First-principles data

## Mg3Pd3P4 [P-43m]
MACE-MPA-0 (machine-learned potential) results
bulk modulus: 87 GPa

## cubic Co7Au [Fm-3m], cell parameters taken from Co7Cu
DFT (PBEsol) results
remark: doubtful: two programs disagree under PBEsol
bulk modulus: 311 GPa

## Hf6CrSn2 [P-62m]
MACE-MPA-0 (machine-learned potential) results
bulk modulus: 103 GPa

## orthorhombic VNiSi3 [Cmmm]
PET-OMat-S (machine-learned potential) results
remark: doubtful: it relaxed to a cell whose proportions differ from the given one's by over 8%
bulk modulus: 127 GPa

## tetragonal MgZrHg [P4/nmm]
r2SCAN meta-GGA results
bulk modulus: 70 GPa

## monoclinic Sr5Pt4 [C2/m]
MACE-MPA-0 (machine-learned potential) results
bulk modulus: 37 GPa

## trigonal RbCdBiBr6 [P312]
r2SCAN meta-GGA results
bulk modulus: 13 GPa

## orthorhombic BaCa2Pb [Cmcm]
DFT (PBEsol) results
bulk modulus: 22 GPa

## tetragonal PdAu8 [I4/mmm]
MACE-MPA-0 (machine-learned potential) results
bulk modulus: 139 GPa

## tetragonal Gd2CoAl4Si2 [I4/mmm]
MACE-MPA-0 (machine-learned potential) results
bulk modulus: 95 GPa

## tetragonal Na2H4InO4I [P4/nmm]
SevenNet-l3i5+D3(BJ) (machine-learned potential) results
bulk modulus: 33 GPa

## rhombohedral CsIBr6 [R-3]
PET-MAD-S 1.6 (machine-learned potential) results
bulk modulus: 10 GPa

## rhombohedral TiBi2FeO6 [R3]
MACE-MPA-0 (machine-learned potential) results
bulk modulus: 93 GPa

## monoclinic La4SbAs2Te [P2/m]
HSE06 hybrid DFT results
bulk modulus: 64 GPa

## rock-salt InAs
r2SCAN meta-GGA results
bulk modulus: 72 GPa
observed: bulk modulus 40.6 GPa (6-coordinate, high-pressure phase)

## cubic LiTiRhSn [F-43m]
DFT-LDA results
bulk modulus: 152 GPa

## tetragonal Lu2ScInN [P4/mmm]
DFT (PBEsol) results
bulk modulus: 107 GPa

## orthorhombic Y4AsSb2Se [Imma], Imma configuration, 62% heteroatomic pairs
PET-OMat-S (machine-learned potential) results
bulk modulus: 65 GPa

## rhombohedral KB2BiO6 [R-3]
HSE06 hybrid DFT results
bulk modulus: 55 GPa

## TaWCo3Ni3 [Amm2]
PET-OMat-S (machine-learned potential) results
bulk modulus: 240 GPa

## half-Heusler ZrPtPb
vdW-DF3-opt2 results
bulk modulus: 130 GPa

## tetragonal Ag2Cu2TiS4 [I-42m]
r2SCAN meta-GGA results
bulk modulus: 64 GPa

## tetragonal Nb2RuMo [P4/mmm]
PET-OMat-S (machine-learned potential) results
bulk modulus: 220 GPa

## Nb2Ru3Sn2 [R3m]
PET-OMAD-S (machine-learned potential) results
bulk modulus: 193 GPa